Cu (Fm-3m), ledge along [1-10] on the (110)-oriented surface, non-reconstructed (7 7 -1) vicinal slab, 1 ML step height, 12.5 Å terrace width by RPBE on rescaled PBEsol geometries (remark: the same calculation in r2SCAN+rVV10 missed its lab check; not converged with the slab's thickness or the k-mesh) → step energy per repeat unit along the edge -2 meV, step line energy -0.8 meV/Å
Al1 Ru1 (Pm-3m), step along [011] on the Al-terminated (100) surface, unreconstructed, one layer high, from the vicinal (2 -1 1) surface with terraces 4.2 Å wide, third lowest-energy edge termination in PBEsol at midway chemical potentials, whose least coordinated atom is Ru with 8 neighbours, with 1 fewer Al atom per period than the crystal and its terraces would have by LDA on rescaled PBEsol geometries (remark: the same calculation in r2SCAN+rVV10 missed its lab check) → step formation energy per period at chemical potentials midway between the elemental limits 2467 meV, ledge energy per unit length at the centre of the chemical potential window set by the pure elements 589.1 meV/Å, ruthenium-rich step-edge formation energy per repeat (μ_Ru at its pure-element value) 1839 meV, aluminum-rich step-edge formation energy per repeat (μ_Al at its pure-element value) 3095 meV